CuPd2 (0001) surface (P-3m1), slab: large | r2SCAN meta-GGA | adsorption energy E_ads of F at the r2SCAN level: 0.63 eV
Cu3AgO4 (10-1) surface (P2/m), slab: large | r2SCAN meta-GGA | adsorption energy E_ads of F at the r2SCAN level: 0.01 eV